Calculated properties

When the gas-phase ligand-exchange reaction RuOF₄ + AlH(CH₃)₂ → RuH(O)F₃ + Al(CH₃)₂F is calculated with ωB97X-D3(BJ) (remark: a species has a lower, rearranged form), the r_Ru–H (new bond in product 1) is 1.56 Å, the Mayer bond order of the new Ru-H bond in the first product is 0.89 and the Hirshfeld charge q(Ru) in the first product is 0.88 e.